## lithium bismuthate (R3̄), on the lattice of LiNbO3
vdW-DF-cx results
remark: without LO-TO splitting
highest optical phonon frequency at Γ: 617 1/cm